First-principles data

| crystal | symmetry | method | formation enthalpy [eV per atom] |
|---|---|---|---|
| Hf18Sn5SbO48 | P2 | DFT (r2SCAN) | -3.26 |